* substitutional Ru on the Al sublattice at the Σ5 (310)/[001] STGB in θ-CuAl₂, substituting on the most compressed Al site, one solute atom per 0.91 nm²: r2SCAN (remark: not checked against measurements) E_seg vs. substitutional solute in bulk CuAl₂ (E_seg < 0: segregation favored) -0.43 eV